Ga4Al3SbAs6 (space group R3m), +2.25% shear strain between [11-20] and [0001] by GGA-PBEsol -> strain energy 1.261 meV/atom, stress in shear 0.764 GPa
Ge6H16O4P2 (space group #2) by GAM -> computed minimum direct band gap 3.314 eV
NaFeCr2O8 (space group C2/m) by HLE17 -> maximum site-projected spin moment 3.997 μ_B
Cd4Mg3ZnS2Te6 (space group #8), applied [010]–[100] shear of +1.5% by r²SCAN -> avg. NN distance rNN 2.670 Å, minimum first-shell distance around Mg 2.607 Å, maximum distance from Mg to its first-shell neighbors 2.824 Å
In2GaAl2BAs6 (space group P1), P1 order with 55% unlike pairs by GGA-PBEsol -> energy relative to the Cm ordering with 30% unlike pairs 0.159 meV/atom
Ru3Ir2Si5 (space group C2/m) by GGA-PBEsol -> electronic DOS in a window of about ±0.2 eV centered on the Fermi energy 0.201 states/eV per atom
La2Y3LuO9 (space group P3m1) by SevenNet-l3i5 (machine-learned potential) -> elastic modulus C44 63.38 GPa, ν_VRH 0.407, polycrystalline longitudinal sound velocity 4.997 km/s, aggregate shear-wave velocity VS 1.974 km/s, Debye temperature from elastic wave velocities 272.5 K
C26H16S2 (space group P21/c) by r²SCAN0 -> computed minimum direct band gap 3.920 eV
Cu2ZnSnS4 (space group Pmn21), +2.4% biaxial strain in the (010) plane by SevenNet-l3i5 (machine-learned potential) -> strain energy 7.631 meV/atom, ⟨σ∥⟩ (tension positive) 2.470 GPa
PbMnWO6 (space group #149), ↑↓↑↓ spin order by AM05 -> total magnetic moment per atom 0.0 Bohr magnetons per atom
TeSe (space group P1), +0.5% uniaxial strain along [100] by HSE06+D3 -> maximum distance from Se to its first-shell neighbors 2.590 Å
Ti3Ni3PtBi4 (space group #8) by BEEF-vdW (remark: doubtful: the gap is so narrow that the bands may be inverted) -> orientationally averaged effective hole mass (harmonic average) 0.760 m_e